According to r²SCAN+U, trigonal SrMnIrO6 [P312] (absolute temperature 600 K) has a median speed of the phonons responsible for heat conduction along the hardest heat-flow direction of 1.6 km s⁻¹ and a median lifetime of phonons carrying heat along the worst-conducting direction of 5.7 ps.
According to r2SCAN, orthorhombic Sr2BiAlS5 [Cmc21] (absolute temperature 600 K) has a median speed of the phonons responsible for heat conduction along the hardest heat-flow direction of 1.7 km s⁻¹ and a median lifetime of phonons carrying heat along the worst-conducting direction of 8.7 ps.
According to r2SCAN, Na2MnCr2Se6 [C2/m] (at 600 K) has a median speed of the phonons responsible for heat conduction along the hardest heat-flow direction of 0.86 km s⁻¹ and a median lifetime of phonons carrying heat along the worst-conducting direction of 2.7 ps.
At the r2SCAN level, monoclinic zinc tungsten oxide [P2/c] (absolute temperature 300 K) shows a median phonon group velocity (heat-carrying modes, κ_max direction) of 2.2 km s⁻¹ and a median phonon scattering time for heat-carrying modes in the direction of best heat conduction of 4.9 ps.
At the r2SCAN level, orthorhombic Sr2Fe3O3Se2 [Pbam] (absolute temperature 600 K) shows a median speed of the phonons responsible for heat conduction along the hardest heat-flow direction of 1.9 km s⁻¹ and a median lifetime of phonons carrying heat along the worst-conducting direction of 2.5 ps.
At the r²SCAN+rVV10 level, rhombohedral manganese selenophosphate [R-3] (absolute temperature 600 K) shows a median phonon group velocity (heat-carrying modes, κ_max direction) of 1.9 km s⁻¹ and a median phonon scattering time for heat-carrying modes in the direction of best heat conduction of 5.6 ps.
According to r2SCAN, orthorhombic SrEr2S4 [Pnma] (absolute temperature 600 K) has a median speed of the phonons responsible for heat conduction along the hardest heat-flow direction of 1.6 km s⁻¹ and a median lifetime of phonons carrying heat along the worst-conducting direction of 8.6 ps.
According to r2SCAN, tetragonal Ca3BN3 [P4/mmm] (absolute temperature 600 K) has a median phonon group velocity (heat-carrying modes, κ_max direction) of 2.9 km s⁻¹ and a median phonon scattering time for heat-carrying modes in the direction of best heat conduction of 2.2 ps.
According to r²SCAN+rVV10, tetragonal CsMnAs [P4/nmm] (absolute temperature 300 K) has a median speed of the phonons responsible for heat conduction along the hardest heat-flow direction of 0.86 km s⁻¹ and a median lifetime of phonons carrying heat along the worst-conducting direction of 15 ps.
According to r2SCAN, monoclinic Gd3BiO3 [C2/m] (absolute temperature 300 K) has a median speed of the phonons responsible for heat conduction along the hardest heat-flow direction of 1.2 km s⁻¹ and a median lifetime of phonons carrying heat along the worst-conducting direction of 11 ps.
According to r²SCAN+rVV10, AgIn5Se4S4 [P-42m] (at 300 K) has a median phonon group velocity (heat-carrying modes, κ_max direction) of 1.1 km s⁻¹ and a median phonon scattering time for heat-carrying modes in the direction of best heat conduction of 11 ps.
According to r2SCAN, orthorhombic AlCrS3 [Pnma] (absolute temperature 600 K) has a median speed of the phonons responsible for heat conduction along the hardest heat-flow direction of 2.4 km s⁻¹ and a median lifetime of phonons carrying heat along the worst-conducting direction of 38 ps.
According to r²SCAN+rVV10, monoclinic YBiS3 [P21/m] (absolute temperature 300 K) has a median speed of the phonons responsible for heat conduction along the hardest heat-flow direction of 1.1 km s⁻¹ and a median lifetime of phonons carrying heat along the worst-conducting direction of 57 ps.
At the r²SCAN+rVV10 level, GaSiAsSe [P3m1] (at 600 K) shows a median phonon group velocity (heat-carrying modes, κ_max direction) of 2.2 km s⁻¹ and a median phonon scattering time for heat-carrying modes in the direction of best heat conduction of 21 ps.
At the r2SCAN level, hexagonal tantalum(III) nitride [P-62m] (absolute temperature 600 K) shows a median phonon group velocity (heat-carrying modes, κ_max direction) of 1.5 km s⁻¹ and a median phonon scattering time for heat-carrying modes in the direction of best heat conduction of 55 ps.
According to r2SCAN, Li2CdSnS4 [Pmn21] (at 300 K) has a median speed of the phonons responsible for heat conduction along the hardest heat-flow direction of 1.4 km s⁻¹ and a median lifetime of phonons carrying heat along the worst-conducting direction of 54 ps.